| formula | case | method | remark | initial-state Ga 1s core-level binding energy shift relative to the Ga average in the defect-free film [eV] | Ga 1s binding energy shift in the initial-state approximation, relative to the same atom without the defect [eV] |
|---|---|---|---|---|---|
| amorphous Ga-Zn oxide (Ga:Zn = 5:1) | Ga atom (bonded to 4 O; 3.97 Å from the defect) at interstitial H (charge -1; as H on metal; nearest metals Ga at 1.6 Å, Ga at 2.7 Å, Ga at 3.2 Å, Ga at 3.2 Å and Zn at 3.4 Å) | r2SCAN meta-GGA | not checked against measurements; a learned potential made the glass; usually not the lowest form at this charge; includes a lasting rearrangement of the glass; without the cell's charged background, about 0.2 eV higher per unit of positive charge; with the core hole its sign may differ | -0.07 | -0.13 |